Calculated properties

We ran r²SCAN on an O atom (bonded to 2 Ga and 2 Zn; to 1 Ga and 2 Zn without the defect; 3.22 Å from the defect) at an O vacancy (charge +2; the missing O was bonded to 3 In and 1 Ga; nearest metals Ga at 2.1 Å, In at 2.3 Å, In at 2.4 Å, In at 2.5 Å and Zn at 3.1 Å) in InGaZnO4 in the amorphous phase (remark: such values missed their lab check; a learned potential made the glass; includes a lasting rearrangement of the glass) and found that its C_Q(¹⁷O) is 3.19 MHz and its ηQ is 0.52.